band alignment in G0W0 (on r2SCAN's bands) gives the (01$\bar{1}$2) surface of α-GaPO$_4$ (space group P3$_1$21) an IP (G0W0, most stable surface) of 10.47 eV and a depth of the G0W0 conduction band minimum below the vacuum level at the most stable surface of 2.15 eV.
the study of adsorption in BEEF-vdW (on RPBE's structures) predicts that the (001) surface of Pd5Se8 (space group P-1) (slab: large) has a Bayesian error estimate σ for the adsorption energy of oxygen (BEEF-vdW) of 0.20 eV, a BEEF-vdW uncertainty in the adsorption energy of CO of 0.06 eV and a BEEF-vdW error estimate for the adsorption energy of O relative to that of CO of 0.21 eV.
RPBE predicts that the (001) surface of Ca1 Cu2 In1 (space group Pmma) has an adsorption energy of atomic carbon at the GGA-RPBE level of 3.61 eV.
the study of doping limits (r2SCAN, against HSE06's band edges) predicts that Cd1 O3 Zn2 (space group Cc) has an n-type doping limit below the CBM of -1.98 eV, an E$_{pin}$(p-type) − E$_{VBM}$ of 0.20 eV and a min(n-type doping limit below CBM, p-type doping limit above VBM) of -1.98 eV.
r2SCAN+rVV10 gives MgMnO$_3$ ilmenite a magnetic moment per atom of 0.00 μB per atom.
r2SCAN+rVV10 predicts that the (0001) surface of Br1 Hf1 (space group R$\bar{3}$m) has a surface formation energy of 0.15 J m⁻².
HSEsol gives Be15 Cu8 Ga8 In1 Te32 (space group P$\bar{4}$) a heat of formation of -0.41 eV/atom.
r²SCAN predicts that Cd1 Sc2 Se4 (space group Fd$\bar{3}$m) has a ρ$_{calc}$ of 4.80 g/cc, a signed distance to the hull of all other phases (positive above) of -4 meV per atom and an atomisation energy per atom of 4.38 eV/atom.